We ran HSEsol on SnMg2GeO6 (R3) (remark: doubtful: it includes the strain energy of another functional's geometry) and found that its energy of mixing from MgGeO3 and MgSnO3 in the R32 structure is -0.859 meV/atom.